{"formula": "ordered Sn₀.₂₅Si₀.₇₅", "sg": "P3̄m1", "case": "+3% uniaxial strain parallel to [0001]", "xc": "MS0", "cell volume per atom [Å³/atom]": 24.0}
{"formula": "Be5STe4", "sg": "R3m", "case": "+1% biaxial strain in the (10-10) plane", "xc": "HSE06", "minimum optical phonon frequency ω_min at the Γ point (imaginary modes negative) [cm⁻¹]": 50.17}
{"formula": "V₂CuC (vanadium copper carbide)", "sg": "R3̄m", "case": "in the V₂RhC lattice", "xc": "r2SCAN", "in-plane ρ0 × λ (⊥ c) [10⁻¹⁶ Ω m²]": 9.252, "ρλ figure of merit for c-axis transport [10⁻¹⁶ Ω m²]": 10.66}
{"formula": "WV₃S₈ (tungsten vanadium sulfide)", "sg": "P6̄m2", "case": "in the WMo₃S₈ lattice", "xc": "r2SCAN", "density of states within about 0.4 eV of the Fermi energy [states/eV per atom]": 0.200, "spin polarization ratio near the Fermi energy [%]": -54.48, "largest local spin magnetic moment μ_spin [μB]": 0.960}